formula  symmetry  case  functional  remark  result
Si2TaZr2  P4/mbm, No. 127  (100) surface, 6.8 Å thick layer  vdW-DF-C09  -  density of states within about 0.2 eV of the Fermi level 1.075 states/eV per atom
CaSn2Zn2  I4/mmm, No. 139  -  WC  -  density of states within about 0.2 eV of the Fermi level 0.218 states/eV per atom
Au2Ga4Sr3  C2/m, No. 12  (010) surface, 9.0 Å thick layer  HSE06  -  density of states within about 0.2 eV of the Fermi level 0.517 states/eV per atom
Au4PtSc5  P4/mmm, No. 123  (101) surface, 6.6 Å thick layer  PBEsol  -  density of states within about 0.2 eV of the Fermi level 0.833 states/eV per atom
In2SSc2  R-3m, No. 166  (11-20) surface, 3.5 Å thick layer  HSE06  -  density of states within about 0.2 eV of the Fermi level 0.897 states/eV per atom
Al2Fe3  Fdd2, No. 43  (010) surface, 12.3 Å thick layer  HSE06  doubtful: the cells may differ in a second way, such as a distortion that only some of them made, so their differences needn't come from the stated change  density of states within about 0.2 eV of the Fermi level 0.277 states/eV per atom; spin polarisation near the Fermi level -20.47 %; largest spin moment on one atom 2.916 μB
In3Pt2  P-3m1, No. 164  (0001) surface, 16.6 Å thick layer  r2SCAN  -  density of states within about 0.2 eV of the Fermi level 0.223 states/eV per atom
FeIr2Rh  Pmm2, No. 25  (110) surface, 4.3 Å thick layer  HSE06  not the ground state  density of states within about 0.2 eV of the Fermi level 0.563 states/eV per atom; spin polarisation near the Fermi level -6.44 %; largest spin moment on one atom 3.614 μB
Ga2NAs  R3m  -  LDA  -  density of states within about 0.2 eV of the Fermi level 0.122 states/eV per atom
NSnTi2  R3m, No. 160  -  HSE06  -  density of states within about 0.2 eV of the Fermi level 0.441 states/eV per atom; mean Fermi velocity 4.896 10⁵ m/s
Ni2InGa2  P-3m1  (10-10) surface, 11.0 Å film  PBEsol  -  density of states within about 0.2 eV of the Fermi level 0.462 states/eV per atom
Hf3Mg3Zr  P6_3/m, No. 176  (0001) surface, 12.3 Å thick layer  r²SCAN+SOC  -  density of states within about 0.2 eV of the Fermi level 0.912 states/eV per atom